## Ru1 Sc1 Sn1 in I4/mmm, tetragonal
r²SCAN results
theoretical band gap: 0.0 eV

## B2 O4 Pd1 in I$\bar{4}$2d, tetragonal
r2SCAN0 results
theoretical band gap: 4.1 eV

## Mg1 Mo2 O4 in Fd$\bar{3}$m, cubic
Boltzmann equation in r2SCAN+U results
share of the lattice thermal conductivity that is tunnelling between modes at 300 K by the Boltzmann equation in r2SCAN+U: 2.00 %
mean width of the phonons, as a share of their frequency, at 300 K by the Boltzmann equation in r2SCAN+U: 0.50 %

## SrAg2Se2 in P-3m1
r2SCAN+rVV10 results
volume: 24 Å³ per atom